Computed values

Crystal & Space group & Case & Theory & Remark & Surface energy [J m-2] \\
\hline
LaBr$_{2}$(0001) & P$\bar{3}$m1, #164 & - & r2SCAN+D4 & - & 0.08 \\
InBa$_{2}$LiTe$_{3}$(010) & Cmce, #64 & - & r2SCAN & perhaps lowered by a distortion & 0.24 \\
Cu$_{2}$SiSe$_{3}$(010) & Imm2, #44 & - & r2SCAN & - & 0.28 \\
VRuLa$_{2}$O$_{6}$(100) & P2$_{1}$/c, #14 & - & r2SCAN & - & 1.31 \\
EuICl(013) & Pmmn, #59 & - & r2SCAN+rVV10 & perhaps lowered by a distortion & 0.12 \\
BiPb$_{2}$Sr(001) & P4/mmm, #123 & - & r2SCAN+rVV10 & - & 0.58 \\
Ga3BN4 & Cm & (31-3) surface & r2SCAN & - & 1.39 \\
CuZnTeI & R3m & (0001) surface & r2SCAN+rVV10 & - & 0.41 \\
KNaTlGaF6 & P42/mmc & (210) surface & r2SCAN & - & 0.47 \\
Sc$_{8}$La$_{8}$SbAsSe$_{12}$S$_{8}$Br$_{2}$(01$\bar{1}$) & P1, #1 & - & r2SCAN & - & 0.63 \\
ThTe4 & P4/mcc & (110) surface & r2SCAN+rVV10 & - & 0.21 \\
D03-ordered CoFe$_{3}$(111) & - & - & r2SCAN & - & 2.87 \\
OsIrSbTeSeS(100) & Pca2$_{1}$, #29 & - & r2SCAN+rVV10 & - & 1.41 \\
InAs$_{3}$O$_{9}$(101) & Pna2$_{1}$, #33 & - & r2SCAN & may be polar & 0.73 \\
Ir$_{8}$Fe$_{4}$Li$_{3}$Si(110) & Pm$\bar{3}$m, #221 & - & r2SCAN & - & 2.37 \\
ZrMnN$_{2}$(100) & Pnma, #62 & - & r2SCAN & - & 1.48 \\